When AgNSnSr2 [P4/mmm] is calculated with HSE03, the volume is 25 Å³ per atom.